First-principles data

With CCSD(T)//ωB97X-D3(BJ), we obtain for the gas-phase dissociative electron attachment e⁻ + SnH3(SiMe3) → SnH3⁻ + SiMe3 (remark: not checked against measurements) a thermochemical reaction threshold ΔE(0 K) of 1.09 eV.

With rev-vdW-DF2, we obtain for CHC(O)CF(O)O(ads) → CHC(O)CFO(ads) + O(ads) on the Cu(111) surface (remark: this method missed its lab check) an activation energy from the adsorbed reactant of 0.29 eV.

With HSE06 on r²SCAN geometries, we obtain for heavily doped GaAs (F-43m) with 3.12% substitution of As by O ([O] = 6.9×10²⁰ cm⁻³) (periodic charge-neutral doping, pristine r2SCAN lattice constants, SOC not included) (remark: not checked against measurements; its carriers are neither clearly free nor bound) a VBM shift upon doping, with host-core alignment of -0.079 eV, a retained spectral weight at the valence band maximum (VBM) of 92 % and a fraction of the valence band edge state on oxygen of 1.0 %.

Calculations on Cu_i in hexagonal cadmium(II) selenide with DD-RSH-CAM (remark: a lower state may be missing; this method missed its lab check) yield a most positive stable charge of 1 e and a minimum stable charge state of 0.00 e.

With RPBE//rev-vdW-DF2, we obtain for the Ru(cyclo[CH2CHCHCHCHCH])(CO)3 surface species on (10-15)-oriented ruthenium (remark: the same calculation in rev-vdW-DF2 missed its lab check) a formation energy w.r.t. Ru(s) + CH4(g) + H2O(g) + H2(g) of 11.40 eV.

With CCSD(T)//ωB97X-D3(BJ), we obtain for the gas-phase dissociative ionization e⁻ + MeNH2 → NHMe + H⁺ + 2 e⁻ (parent molecule: methylamine) a thermochemical reaction threshold ΔE(0 K) of 17.81 eV.

With r²SCAN+rVV10, we obtain for a 4-layer stack of BN in Ab Bc Cb Ba stacking (sites lettered from the bottom, anions in capitals) (remark: not checked against measurements) an Eb per interface of 21.18 meV/Å², a ΔV (top vacuum − bottom vacuum) of 240.4 mV and a vertical 2D polarization (up is positive) of 2.129 pC/m.

Calculations on an O atom (in C4H13N2OTi; bonded to H and Ti; accepting an H bond from O) of the adsorbed product of the step O-Ti(NMe2)3* + H2O → O-Ti(NMe2)2(OH)* + HNMe2 (earlier: Ti(NMe2)4 binds at O-H and loses NMe2 as HNMe2) on hydroxyl-covered anatase TiO2(001) with a terminal OH density of 4.7 × 10¹⁴ cm⁻² (adsorption density 0.78 nm⁻²) with HSE06 ΔSCF on r²SCAN+rVV10 geometries (remark: its lab check passed, but had no case like this; the real surface's full reconstruction is left out; the product may have lower forms) yield an O 1s binding energy (referenced to the vacuum level of the adsorbate-free surface, calibrated to one measured line) of 536.89 eV and a ΔBE(O 1s) vs. the substrate peak of 1.13 eV.

Calculations on the (Al_Ga + v_Ga) complex in monoclinic gallia (charge -3, on the Ga site with 4 O at 1.84 to 1.87 Å, atom: O with 3 Ga at 1.89 to 1.94 Å, 2.0 Å from the defect) with PBEsol ΔSCF on r²SCAN geometries (remark: such values missed their lab check) yield a ΔEB(O 1s) relative to the same site in the perfect lattice of -2.08 eV and an O 1s core-level binding energy shift relative to the average over O sites in the perfect crystal of -1.97 eV.

With transition-state theory on optB88-vdW//r²SCAN+rVV10, we obtain for trimethylamine adsorbed on amorphous Al2O3 with 7.2 OH per 100 Å² of surface (supercell area of 1.11 nm²) (remark: not checked against measurements; one patch of a glass that a learned potential made; the slab has a lower form) an Arrhenius activation energy Ea,des for desorption of the intact molecule, T = 250 °C of 1.31 eV, a log10(k_des/s⁻¹) for molecular desorption at 150 °C of 1.7, a log10(k_des/s⁻¹) for molecular desorption at 250 °C of 4.8, a log10(k_des/s⁻¹) for molecular desorption at 350 °C of 6.8 and a log10(k_des/s⁻¹) for molecular desorption at 450 °C of 8.2.

Calculations on polar orthorhombic ZrO2 (space group Pca2₁) (0% biaxially strained (111) film, homogeneous polarization reversal by polar/spacer layer interchange) with HSE06 on r²SCAN+rVV10 geometries yield a computed band gap (at the transition state) of 5.82 eV.

Calculations on the 11 O atoms (those within 4 Å of the defect) at interstitial H (charge -1; as H on metal; nearest metals Ga at 1.7 Å, Ga at 1.8 Å, Ga at 2.5 Å, In at 2.8 Å and Ga at 3.2 Å) in a-InGaZnO4 (cooling rate 270 K/ps) with r2SCAN meta-GGA (remark: not checked against measurements; a learned potential made the glass; usually not the lowest form at this charge; includes a lasting rearrangement of the glass; without the cell's charged background, about 0.2 eV higher per unit of positive charge) yield a mean initial-state ΔEB(O 1s) relative to the same atoms with no defect of -0.10 eV.

Calculations on the reaction Zr(NMe2)* + 3 F* → ZrF3(NMe2)(g) at the added Zr atom (originally bonded to 6 F) on β-ZrF4(100) with one added ZrF4 unit (1.54 nm² cell) with HSE06-D3(BJ)//r²SCAN+rVV10 (remark: not checked against measurements) yield an energy cost of releasing the etch product from the surface into the gas phase of 2.01 eV.

With r2SCAN meta-GGA, we obtain for an Re atom occupying an Ta site in amorphous Ru50Ta50 (averaged over the different sites) (remark: not checked against measurements; a learned potential made the glass; only 2 sites gave a value; sites were chosen for an easy hop of the host's atom) an energy barrier for hopping into an adjacent Ta vacancy of 1.66 eV.

Calculations on an inhibitor layer of butanethiol (bound by BuSH → C4H9S* + H*) on clean C54-TiSi2(001) surface (supercell area of 1.57 nm²) with r²SCAN+rVV10 (remark: this method missed its lab check on layers' densities and losses; the slab has a lower form) yield a differential adsorption reaction energy per molecule, 0 → 0.6 molecules/nm² (negative = exothermic) of -2.12 eV, a differential adsorption reaction energy per molecule, 0.6 → 1.3 molecules/nm² (negative = exothermic) of -2.22 eV, a differential adsorption reaction energy per molecule, 1.3 → 1.9 molecules/nm² (negative = exothermic) of -2.19 eV, a differential adsorption reaction energy per molecule, 1.9 → 2.6 molecules/nm² (negative = exothermic) of -2.01 eV, a differential adsorption reaction energy per molecule, 2.6 → 3.2 molecules/nm² (negative = exothermic) of -1.77 eV and a differential adsorption reaction energy per molecule, 3.2 → 3.8 molecules/nm² (negative = exothermic) of -1.86 eV.

Calculations on the aqueous conversion of [Zn(C2H4NO2)(H2O)4]⁺ (octahedral, singlet, ligand bound by 1 O on N and 1 carbonyl O, protonated at amide N) to [Zn(C2H4NO2)(H2O)3]⁺ (trigonal bipyramidal, singlet, ligand bound by 1 O on N and 1 carbonyl O, protonated at amide N) (balanced by liquid water; ligand, in any protonation state: acetohydroxamate) with ωB97M-V/SMD//B3LYP-D4 with no outer waters (remark: not checked against measurements) yield a standard free energy change ΔG° at 25 °C of 4.9 kJ/mol.

Calculations on an O atom (bonded to 4 In; 2.49 Å from the defect) at an O vacancy holding two H (charge +2; as one H on metal and a hydroxyl; the missing O was bonded to 2 In and 1 Ga; nearest metals Ga at 1.9 Å, In at 2.3 Å, In at 2.3 Å, Ga at 3.6 Å and In at 3.7 Å) in amorphous InGaO_x (In/Ga = 1/1) with r2SCAN meta-GGA (remark: such values missed their lab check; a learned potential made the glass) yield a ¹⁷O quadrupolar coupling constant C_Q of -1.81 MHz and an asymmetry ηQ of the quadrupole coupling tensor of 0.68.

With rev-vdW-DF2, we obtain for the reaction (CH3)3CN* → CH3C(CH2)(CH3)N* + H* on N-terminated ε-TaN(10-11) a TS C···H distance (bond cleavage) of 1.50 Å, an imaginary frequency of the transition state (magnitude, rigid slab) of 1134 1/cm, a Bader charge on the adsorbate in the transition state (net) of -1.05 e and a ZPVE correction to the forward barrier height of -0.13 eV.

Calculations on a tetragonal PbTiO3(001) thin film (space group P4mm) with platinum (001) top and bottom electrodes shorted together (17 cation planes thick, ending in PbO, fcc Pt strained to fit the film, abrupt single-domain model, with Ca in place of all the outermost cations at its top interface, at the bottom electrode) with r²SCAN+rVV10 (remark: this method missed its lab check; carriers spilled into the film in r2SCAN+rVV10, so barriers and fields reflect a pinned band edge, not the interface; includes any change in the interface's bonding) yield an electron barrier with polarization pointing away from the electrode minus that with it pointing toward the electrode of 0.03 eV, a Φn(P away from electrode) − Φn(P toward electrode), scaled to a thick film of 0.04 eV and an eff. screening length of 0.002 Å.

With rev-vdW-DF2//r²SCAN+rVV10, we obtain for the reaction O-SiH(NMe2)2* + NH2 → O-Si(NMe2)2* + NH3 (hydrogen abstraction by a radical; following O-H* + SiH(NMe2)3 → O-SiH(NMe2)2* + HNMe2; the grafted Si is bonded to one O of the surface) on OH-terminated α-cristobalite SiO2(101) with 4.9 OH nm⁻² as single silanols (simulation cell of area 1.63 nm²) (remark: not checked against measurements; no other adsorption site was searched) an adsorption energy E_ads of the reactant (negative = exothermic) of -0.39 eV.

With HSE06 hybrid DFT, we obtain for Ir_Hf in baddeleyite-type hafnium dioxide (net magnetization 0 μB (q = -5), 1 μB (q = -6), metastable geometry for q = -5) (remark: the same atoms are lower as another defect; an unsure charge correction; from an extrapolated curve; such barriers missed their lab check, and real ones can be far lower) a ΔEb for e⁻ capture (Marcus), initial charge state -5 of 0.31 eV.

With harmonic transition-state theory on rev-vdW-DF2, we obtain for CH3CC(O)CCHCHC(ads) → CH2CC(O)CCHCHC(ads) + H(ads) on the Ir(111) surface (remark: this method missed its lab check on barriers) a log10 of the rate constant of the forward reaction in s⁻¹ at 200 °C of 10.3, a log10 of the rate constant of the forward reaction in s⁻¹ at 300 °C of 10.9, a log10 of the rate constant of the forward reaction in s⁻¹ at 400 °C of 11.3 and a log10 of the backward rate constant in site⁻¹ s⁻¹ at 300 °C and unit coverages of 7.7.

With HSE06 hybrid DFT, we obtain for the C-on-Si substitutional center near the interface of SiO2 with the polar basal planes of 4H-SiC (in 4H-SiC, 3.2 Å from interface 1 on the Si face (0001) facing SiO2, bonded to 4 C) (remark: one site in one model; one charge is only metastable; this method missed its lab check) a (+1/0) charge transition level above the VBM of 4H-SiC of -0.34 eV, an E_CBM − ε(+1/0) in 4H-SiC of 3.47 eV, a Fermi level above the amorphous SiO2 VBM at which charge states +1 and 0 have equal formation energy of 1.79 eV, an energy from the +1/0 transition level up to the amorphous SiO2 CBM of 5.68 eV, a (0/-1) charge transition level above the VBM of 4H-SiC of 3.40 eV and an E_CBM − ε(0/-1) in 4H-SiC of -0.26 eV.

With ωB97M-V/SMD//B3LYP-D4, we obtain for the third transition state in the aqueous oxidation of the Ge-Si bond of Ge(OSiH3)2(SiH3)-SiH3 (a cluster model of SiGe under its native oxide) by peracetic acid (3 further explicit waters, etchant at 1 mol/L, multistep oxidation; at this point: Ge-O forms, Ge-Si breaks, O-O breaks and H transfer) a Ge(central)–Si(leaving) Wiberg index of 0.64, an intrinsic atomic orbital (IAO) charge on the Ge center of 0.73 e, an IAO partial charge of the leaving silicon atom of 0.70 e and a bond order (Wiberg) of the nascent Ge–O bond of 0.14.